| crystal | symmetry | system | experiment | functional | remark | result |
|---|---|---|---|---|---|---|
| Rh₃TiSc₂ | Cmmm | - | - | rev-vdW-DF2 | - | electronic density of states near the Fermi level (within about 0.2 eV) 0.760 states/eV per atom |
| MoVSiGe | Pmm2 | - | - | DFT-LDA | - | electronic density of states near the Fermi level (within about 0.2 eV) 0.655 states/eV per atom |
| In₂Te | C2/m | ε_biax = -1.5% in the (001) plane | - | hybrid DFT (HSE06) | - | electronic density of states near the Fermi level (within about 0.2 eV) 0.263 states/eV per atom |
| MoW₂NbB₄ | Amm2 | - | - | DFT (PBEsol) | - | electronic density of states near the Fermi level (within about 0.2 eV) 0.353 states/eV per atom; modulus of rigidity (Hill average) 210.9 GPa; isotropic Young's modulus in the Voigt–Reuss–Hill (VRH) scheme 521.6 GPa; νH 0.237; aggregate compressional wave velocity VP 7.162 km s⁻¹; transverse acoustic velocity vT in polycrystalline form 4.206 km s⁻¹ |
| VTl₂F₆ | Fm-3m | under uniaxial strain of +1.6% in the [111] direction, other dimensions fixed | - | DFT (PBEsol) | doubtful: the average over energy may be far from the value at the Fermi level itself, and can even change the other way | electronic density of states near the Fermi level (within about 0.2 eV) 0.873 states/eV per atom |
| PtCoBaP₂ | I-4m2 | lattice fixed to that of BaCoNiP₂ | - | hybrid DFT (HSE06) | - | electronic density of states near the Fermi level (within about 0.2 eV) 0.450 states/eV per atom; spin polarisation near the Fermi level 5.86 %; maximum atom-resolved spin moment 1.759 Bohr magnetons |
| Al₂CuAg | I-4m2 | - | - | hybrid DFT (HSE06) | - | electronic density of states near the Fermi level (within about 0.2 eV) 0.295 states/eV per atom; mean Fermi velocity ⟨vF⟩ 10.87 10⁵ m/s |
| WAlO4 | Cmmm | -4.5% uniaxial strain along [001] | - | rMS-RPBEl | - | electronic density of states near the Fermi level (within about 0.2 eV) 0.189 states/eV per atom; strain energy 27.72 meV per atom; uniaxial stress σ (positive in tension) -20.06 GPa |
| ordered Sn₀.₂₅Ge₀.₇₅ | R3m | ε_biax = +1% in the (0001) plane | - | optB88-vdW | - | electronic density of states near the Fermi level (within about 0.2 eV) 0.075 states/eV per atom |
| W3Mo3Al2 | R32 | - | - | DFT-LDA | - | electronic density of states near the Fermi level (within about 0.2 eV) 0.431 states/eV per atom |
| GaZnY | P6₃mc | under 12 GPa pressure | - | LDA (VWN)+SOC | - | electronic density of states near the Fermi level (within about 0.2 eV) 0.149 states/eV per atom |
| Sn₂Ir₂Mg | P-3m1 | ε_biax = +1.5% in the (11-20) plane | - | OFR2 | - | electronic density of states near the Fermi level (within about 0.2 eV) 0.390 states/eV per atom; strain energy 5.123 meV per atom; average in-plane stress (tensile positive) 3.285 GPa |
| Ti₂Ta₂CN | P-3m1 | - | - | vdW-DF3-opt1 | - | electronic density of states near the Fermi level (within about 0.2 eV) 0.702 states/eV per atom |
| Hf2ZrPb3 | Cmmm | - | - | DFT-LDA | - | electronic density of states near the Fermi level (within about 0.2 eV) 0.452 states/eV per atom |
| InAl3N2As2 | P3m1 | +2.4% shear strain between [1-100] and [11-20] | - | DFT (PBEsol) | - | electronic density of states near the Fermi level (within about 0.2 eV) 0.090 states/eV per atom; strain energy 1.200 meV per atom; tangential stress 0.840 GPa |
| GaCu₃Mg₄ | P4/mmm | lattice fixed to that of Mg₄Au₃Ga | - | r²SCAN+SOC | doubtful | electronic density of states near the Fermi level (within about 0.2 eV) 0.319 states/eV per atom |
| GaZn₂YMg | I-4m2 | lattice fixed to that of MgYZn₂Pb | - | HSEsol | - | electronic density of states near the Fermi level (within about 0.2 eV) 0.444 states/eV per atom |
| ZnZr₂N | R-3m | - | - | hybrid DFT (HSE06) | - | electronic density of states near the Fermi level (within about 0.2 eV) 0.358 states/eV per atom; mean Fermi velocity ⟨vF⟩ 5.142 10⁵ m/s |
| AlTa₈ | I4/mmm | ε_biax = +1% in the (001) plane | - | DFT (PBEsol) | - | electronic density of states near the Fermi level (within about 0.2 eV) 1.063 states/eV per atom; strain energy 2.203 meV per atom; average in-plane stress (tensile positive) 1.934 GPa |
| LaNiSi | I41md | - | - | r²SCAN+rVV10 | - | electronic density of states near the Fermi level (within about 0.2 eV) 0.740 states/eV per atom |
| A15 IrV₃ | - | - | - | BEEF-vdW | - | electronic density of states near the Fermi level (within about 0.2 eV) 0.677 states/eV per atom |
| Al₂In₂PN₃ | P3m1 | - | - | TASK | - | electronic density of states near the Fermi level (within about 0.2 eV) 0.036 states/eV per atom |
| Ga₂AuCu₃Ca₄ | Cm | +2% biaxial strain parallel to (001), zero out-of-plane strain | - | hybrid DFT (HSE06) | - | electronic density of states near the Fermi level (within about 0.2 eV) 0.365 states/eV per atom; strain energy 6.470 meV per atom; average in-plane stress (tensile positive) 2.244 GPa |
| AuRhHf₄ | P4/mmm | - | - | hybrid DFT (HSE06) | - | electronic density of states near the Fermi level (within about 0.2 eV) 0.412 states/eV per atom |
| CuCoW | Imm2 | lattice fixed to that of WCoPt | - | DFT (PBEsol) | - | electronic density of states near the Fermi level (within about 0.2 eV) 0.750 states/eV per atom; mean Fermi velocity ⟨vF⟩ 3.132 10⁵ m/s |
| Lu₂AsBi | R-3m | ε_biax = +1.2% in the (0001) plane | - | OFR2 | - | electronic density of states near the Fermi level (within about 0.2 eV) 0.147 states/eV per atom; strain energy 3.615 meV per atom; average in-plane stress (tensile positive) 1.490 GPa |
| CoCeGe₃ | I4mm | +0.5% [100] uniaxial strain | - | DFT (PBEsol) | - | electronic density of states near the Fermi level (within about 0.2 eV) 1.286 states/eV per atom; strain energy 0.215 meV per atom; uniaxial stress σ (positive in tension) 0.804 GPa |
| Ti₄C | I4₁/amd | - | - | LAK | - | electronic density of states near the Fermi level (within about 0.2 eV) 1.011 states/eV per atom |
| L12 Pt₃V | - | -1% [111] uniaxial strain | unstrained Pt3V (phase not stated): ordered moment 1 μB (for V, 1.7 K, atomically ordered) | MN15-L | - | electronic density of states near the Fermi level (within about 0.2 eV) 1.004 states/eV per atom; spin polarisation near the Fermi level 68.12 %; maximum atom-resolved spin moment 2.040 Bohr magnetons |
| Ga₃SbN₃As | P3m1 | lattice fixed to that of Ga₃AlN₃As | - | DFT (r2SCAN) | - | electronic density of states near the Fermi level (within about 0.2 eV) 0.180 states/eV per atom |
| ZrSc₄O₄ | I4/m | lattice fixed to that of Sc₄ZrN₄ | - | DFT-LDA | - | electronic density of states near the Fermi level (within about 0.2 eV) 0.528 states/eV per atom |
| SnCuP₂ | I-42d | - | - | PBEsol+SOC | - | electronic density of states near the Fermi level (within about 0.2 eV) 0.500 states/eV per atom |